{"formula": "N diffusion along the coincidence interface of Mo(110) with N-terminated WC-type TaN(0001)", "case": "15:14 heterointerface supercell, azimuthal angle 0.4°, misfit strain of 1.4% and -0.7% accommodated in TaN", "xc": "RPBE", "remark": "the same calculation in r2SCAN missed its lab check; an idealized interface", "ΔE_seg (reference: most stable solute site in bulk Mo, negative = segregation favored) [eV]": -1.93}
{"formula": "C diffusion along the coincidence interface of Mo(110) with N-terminated wurtzite AlN(000-1)", "case": "6:5 heterointerface supercell, azimuthal angle 19.5°, misfit strain of 1.4% and -0.6% accommodated in AlN", "xc": "RPBE", "remark": "the same calculation in r2SCAN missed its lab check; an idealized interface; some host atoms leave their sites in the lowest form", "ΔE_seg (reference: most stable solute site in bulk Mo, negative = segregation favored) [eV]": -1.17}
{"formula": "Zn at the Σ19 symmetric tilt GB with boundary plane (116) and tilt axis [1-10] in bcc Mo", "case": "solute coverage of 1.63 nm⁻²", "xc": "RPBE", "remark": "the same calculation in r2SCAN missed its lab check", "lowest segregation energy E_seg,min with respect to the most stable solute site in bulk Mo (negative if bound) [eV]": -0.84}